r²SCAN predicts that an O atom (neighbours Ga at 1.90 Å (which has 3 O), Zn at 2.00 Å (4 O), Zn at 2.00 Å (4 O), Zn at 2.03 Å (4 O); 2.86 Å from the defect) at an O vacancy holding one H (charge -1; as H on metal; the missing O was bonded to 1 Ga and 2 Zn; nearest metals Zn at 1.8 Å, Zn at 2.1 Å, Zn at 2.7 Å, Zn at 2.7 Å and Ga at 2.9 Å) in amorphous GaZnO_x (Ga/Zn = 1/5) (remark: such values missed their lab check; a learned potential made the glass; metals trap two of the electrons, and in HSE06 such forms are almost never as stable as charge +1) has a quadrupole coupling C_Q of ¹⁷O of -2.85 MHz and a field-gradient asymmetry η of 0.55.
r²SCAN gives O vacancy near the amorphous SiO₂/amorphous InGaZnO₄ interface (model 2) (0.5 Å into the amorphous SiO2 from interface 2, at a site bonded to 1 Si + 2 Zn) (remark: one site in one model; a metastable level in HSE06; includes a wider rearrangement of the stack; the same calculation in HSE06 missed its lab check) a transition level above valence band of amorphous InGaZnO4 (+1/0) of 1.29 eV.
harmonic transition-state theory on r2SCAN+rVV10//rev-vdW-DF2 predicts that the reaction H2O* + O* → 2 OH* on Sc/Si-terminated ScSi(010) (axes c < a < b) (remark: the same calculation in rev-vdW-DF2 missed its lab check on barriers) has a log10 of the backward rate constant in s⁻¹ (300 °C, per site at unit coverages) of 2.4.
HSE06 (partly with r2SCAN force constants) + T-matrix and Boltzmann transport gives Zr_C in 4H-silicon carbide (4H polytype, quasi-cubic (k) C site, charge +2, Zr relaxed off the site, no free-carrier scattering, averaged over directions) (remark: the same calculation in r2SCAN missed its lab check on dopants that give free carriers; the defect's scattering is probably a little low; from a small supercell, whose images affect the defect strongly) a threshold defect concentration (lowering the lattice thermal conductivity at 300 K by 10%) of 1.4e+18 cm⁻³ and a threshold defect concentration (lowering the lattice thermal conductivity at 300 K by 50%) of 1.9e+19 cm⁻³.
HSE06 on r2SCAN+rVV10 geometries predicts that antipolar orthorhombic (Pbca) HfO2 with Ca on 3.12% of the cation sites and compensating vacancies on 1.56% of the O sites (stress-free, one quasi-random Hf31CaO63 cell) (remark: not checked against measurements) has an energy relative to the polar Pca21 phase of -12.3 meV per formula unit.
PBEsol gives MgO (halite structure) ((001) film clamped to the lattice of VN, space group I4/mmm, pseudocubic axes a ≤ b, single domain at 0 K and fixed strain) (remark: not checked against measurements; r2SCAN+rVV10 misses the rise in permittivity seen in real (Be,Mg)O films) a permittivity between fields of ±1 MV/cm (normal to the film) of 15.4, a polarization induced by 1 MV/cm (normal to the film) of 1.28 μC/cm² and an energy density stored at 1 MV/cm (normal to the film) of 0.64 J/cm³.
r2SCAN ΔSCF on r2SCAN+rVV10 geometries gives an N atom (bonded to H, C and N) of gaseous 1,2,4-triazole (isolated molecule) a core-level N 1s binding energy (from the vacuum level, calibrated to one measured line) of 407.64 eV, a core-level N 1s binding-energy shift (relative to N bonded to 3 H in gaseous NH3) of 2.12 eV, an initial-state part of the N 1s shift (relative to N bonded to 3 H in gaseous NH3) of 3.25 eV and a final-state (screening) part of the N 1s shift (relative to N bonded to 3 H in gaseous NH3) of -1.13 eV.
r2SCAN+rVV10 gives the reaction Si-O + HF → Si-F + H-O of one molecule with one Si-O bond in Hf₂Si₂O₅N₂ in the amorphous state (at one 1.59 Å bond picked as typical, with the attacked Si bonded to 2 O and 2 N, and the leaving O to 1 Si and 1 Hf at an angle of 171° to the bond, before the molecule comes) (remark: a learned potential made the glass) a Bader charge of the attacked Si of 3.18 e and a Bader charge of the leaving O of -1.51 e.
r²SCAN gives polar orthorhombic (Pca21) ZrO2 with Nd on 6.25% of the cation sites and compensating vacancies on 1.56% of the O sites (stress-free, one quasi-random Zr30Nd2O63 cell, single domain, axis 1 the long one and 3 along the polarization as counted from fluorite) (remark: not checked against measurements) a piezoelectric constant e33 of -1.51 C/m², a piezoelectric constant e31 of -1.79 C/m², a piezoelectric constant e32 of -1.89 C/m², a piezoelectric constant e15 of -0.31 C/m² and a piezoelectric constant e24 of 0.69 C/m².
r2SCAN+rVV10 gives the reaction PH* → P* + H* (decomposition of an adsorbed fragment; the group's H moves to a surface Si atom that is bonded to its site) bridging neighbouring atoms of two dimers in one row (Si and Si) on clean Si(001)-(2×1) apart from the reaction site (2.36 nm² cell) (remark: other bonds change too; the surface rearranged as it relaxed) a H-Si distance at the transition state (a bond that the reaction forms) of 1.72 Å, a P-H distance at the transition state (a bond that the reaction breaks) of 2.03 Å and a lower bound on the transition state's imaginary frequency of 841 cm-1.
r2SCAN+rVV10 gives SiMe3(NEt2) adsorbed on bare θ-TaN(0001), ending in Ta (coverage 1.12 per nm², intact) (remark: the surface is metastable, as it has a lower form; at best metastable, as a reacted form is lower in r2SCAN+rVV10) a net Bader charge on the adsorbate of -0.22 e and a work function change on adsorption of -1.99 eV.
rev-vdW-DF2 predicts that acetylacetone (Hacac) adsorbed on the Ru(101̄1) surface (Hacac: acetylacetone (enol)) has a shortest bond from adsorbate C to surface Ru of 2.13 Å, a shortest bond from adsorbate O to surface Ru of 2.04 Å, a longest C-C bond length within the adsorbate of 1.51 Å and a longest C-O bond length within the adsorbate of 1.44 Å.